Computed values

- Mg4CoRh3Si2 (space group #38): vdW-DF-cx (remark: doubtful: it includes the strain energy of another functional's geometry) alloy formation enthalpy from the P4/mbm parent compounds Mg2Co2Si and Mg2Rh2Si 7.216 meV atom⁻¹
- Mg4Co3RhSi2 (space group #38): DFT-HSE06 (remark: doubtful: it includes the strain energy of another functional's geometry) alloy formation enthalpy from the P4/mbm parent compounds Mg2Co2Si and Mg2Rh2Si 6.888 meV atom⁻¹